Task: estimate the optB88-vdW//rev-vdW-DF2 result for the reaction Ru(CH2CHCHCH2)(PhEt)(g) + 32 O3(g) → Ru(s) + 12 CO2(g) + 32 O2(g) + 8 H2O(g) (PhEt: ethylbenzene) (remark: this method missed its lab check, putting depositions too far uphill).
Answer: reaction energy (electronic) -110.53 eV, ΔG_rxn (200 °C, each gas at 1 bar) -123.13 eV, ΔG_rxn (300 °C, each gas at 1 bar) -125.88 eV and ΔG_rxn (400 °C, each gas at 1 bar) -128.55 eV

Q: What does rev-vdW-DF2 give for the reaction Ir(C2H4)2Cp(g) + 9 (CH3)2NNH2(g) → Ir(s) + 9 CH3NCH2(g) + 9 HCN(g) + 31/2 H2(g) (remark: this method missed its lab check, putting depositions too far uphill)?
A: The reaction energy (electronic) is 15.54 eV, the ΔG_rxn (200 °C, each gas at 1 bar) is -5.09 eV, the ΔG_rxn (300 °C, each gas at 1 bar) is -8.47 eV and the ΔG_rxn (400 °C, each gas at 1 bar) is -11.90 eV.

Q: What does rev-vdW-DF2 give for the reaction MoF6(g) + 7/2 SiH3Cl(g) → MoSi2(s) + 3/2 SiF4(g) + 7/2 H2(g) + 7/2 HCl(g) (remark: this method missed its lab check, putting depositions too far uphill)?
A: The reaction energy (electronic) is -5.46 eV, the ΔG_rxn (200 °C, each gas at 1 bar) is -7.56 eV, the ΔG_rxn (300 °C, each gas at 1 bar) is -7.96 eV and the ΔG_rxn (400 °C, each gas at 1 bar) is -8.37 eV.

Q: What does rev-vdW-DF2 give for the reaction 14/3 RhAl(s) + [RhCl(PF3)2]2(g) → 4 AlF3(s) + 28/9 Rh2P(s) + 4/9 RhP2(s) + 1/3 [AlCl3]2(g) (remark: this method missed its lab check, putting depositions too far uphill)?
A: The reaction energy (electronic) is -19.47 eV, the ΔG_rxn (200 °C, each gas at 1 bar) is -18.06 eV, the ΔG_rxn (300 °C, each gas at 1 bar) is -17.76 eV and the ΔG_rxn (400 °C, each gas at 1 bar) is -17.47 eV.

Q: What does RPBE//rev-vdW-DF2 give for the reaction 5 Nb(CH3)3Cl2(g) + 3 SiCl4(g) + 37/2 H2(g) → Nb5Si3(s) + 15 CH4(g) + 22 HCl(g) (remark: this method missed its lab check, putting depositions too far uphill)?
A: The reaction energy (electronic) is -4.44 eV, the ΔG_rxn (200 °C, each gas at 1 bar) is -9.25 eV, the ΔG_rxn (300 °C, each gas at 1 bar) is -10.50 eV and the ΔG_rxn (400 °C, each gas at 1 bar) is -11.69 eV.

Q: What does rev-vdW-DF2 give for the reaction CoCp(CO)2(g) + Si2H6(g) → CoSi2(s) + 5/2 C2H2(g) + 2 CO(g) + 3 H2(g) (remark: this method missed its lab check, putting depositions too far uphill)?
A: The reaction energy (electronic) is 5.11 eV, the ΔG_rxn (200 °C, each gas at 1 bar) is 1.16 eV, the ΔG_rxn (300 °C, each gas at 1 bar) is 0.43 eV and the ΔG_rxn (400 °C, each gas at 1 bar) is -0.30 eV.

Task: estimate the RPBE//rev-vdW-DF2 result for the reaction 5 Al(C2H5)3(g) + TaCl5(g) → Ta(s) + 5 Al(C2H5)2Cl(g) + 5/2 C2H4(g) + 5/2 C2H6(g) (remark: this method missed its lab check, putting depositions too far uphill).
Answer: reaction energy (electronic) -2.24 eV, ΔG_rxn (200 °C, each gas at 1 bar) -4.98 eV, ΔG_rxn (300 °C, each gas at 1 bar) -5.54 eV and ΔG_rxn (400 °C, each gas at 1 bar) -6.07 eV

Task: estimate the optB88-vdW//rev-vdW-DF2 result for the reaction Ti(N(CH3)2)4(g) + 13 AlH(CH3)2(g) → Al3Ti(s) + 4 Al(N(CH3)2)(CH3)2(g) + 6 Al(CH3)3(g) + 13/2 H2(g) (remark: this method missed its lab check, putting depositions too far uphill).
Answer: reaction energy (electronic) -6.65 eV, ΔG_rxn (200 °C, each gas at 1 bar) -6.33 eV, ΔG_rxn (300 °C, each gas at 1 bar) -6.34 eV and ΔG_rxn (400 °C, each gas at 1 bar) -6.34 eV

Q: What does RPBE//rev-vdW-DF2 give for the reaction Co(EtCp)2(g) + 2 Al(CH3)2Cl(g) + 11/2 H2(g) → CoAl(s) + Al(CH3)Cl2(g) + 7 C2H4(g) + 2 CH3(g) + CH4(g) (remark: this method missed its lab check, putting depositions too far uphill)?
A: The reaction energy (electronic) is 2.12 eV, the ΔG_rxn (200 °C, each gas at 1 bar) is 0.16 eV, the ΔG_rxn (300 °C, each gas at 1 bar) is -0.34 eV and the ΔG_rxn (400 °C, each gas at 1 bar) is -0.81 eV.

Q: What does r²SCAN+rVV10//rev-vdW-DF2 give for the reaction 2 NiCp2(g) + 1/2 Si2Cl6(g) + 7/2 H2(g) → Ni2Si(s) + 4 CpH(g) + 3 HCl(g) (remark: this method missed its lab check, putting depositions too far uphill)?
A: The reaction energy (electronic) is -0.41 eV, the ΔG_rxn (200 °C, each gas at 1 bar) is -1.11 eV, the ΔG_rxn (300 °C, each gas at 1 bar) is -1.32 eV and the ΔG_rxn (400 °C, each gas at 1 bar) is -1.50 eV.

Task: estimate the RPBE//rev-vdW-DF2 result for the reaction Rh(CH2CHCH2)(CO)2(g) + 3 O3(g) → Rh(s) + 5/6 CH3CHCH2(g) + 5/2 CO2(g) + 3 O2(g) (remark: this method missed its lab check, putting depositions too far uphill).
Answer: reaction energy (electronic) -11.66 eV, ΔG_rxn (200 °C, each gas at 1 bar) -12.97 eV, ΔG_rxn (300 °C, each gas at 1 bar) -13.26 eV and ΔG_rxn (400 °C, each gas at 1 bar) -13.54 eV

Q: What does rev-vdW-DF2 give for the reaction NiCp2(g) + 3 SiH2I2(g) → NiSi2(s) + 2 CpH(g) + SiI2(g) + 4 HI(g) (remark: this method missed its lab check, putting depositions too far uphill)?
A: The reaction energy (electronic) is 1.57 eV, the ΔG_rxn (200 °C, each gas at 1 bar) is -0.37 eV, the ΔG_rxn (300 °C, each gas at 1 bar) is -0.75 eV and the ΔG_rxn (400 °C, each gas at 1 bar) is -1.12 eV.